First-principles data

formula	space group	system	method	remark	ΔE relative to the Cmc21 configuration [meV atom⁻¹]
triclinic BaCaHgP2	P1	P1 order with 57% unlike pairs	HSE06	doubtful: it includes the strain energy of another functional's geometry	50.21